Computed values

* tetragonal Na$_2$Ca$_2$Ta$_3$O$_{10}$ (sodium calcium tantalum oxide) [#139], r2SCAN structure: DFT-r2SCAN product ρλ of resistivity and mean free path (constant mean free path, along a) 33.3 ×10⁻¹⁶ Ω m², product ρλ of resistivity and mean free path (constant mean free path, along c) 45000 ×10⁻¹⁶ Ω m², product ρλ of resistivity and mean free path (constant mean free path, from the conductivity's mean over directions) 50.0 ×10⁻¹⁶ Ω m²